DFT results

We ran r²SCAN+rVV10 on As1 Rh1 Se1 in Pbca, No. 61 and found that its formation energy is -0.67 eV/atom.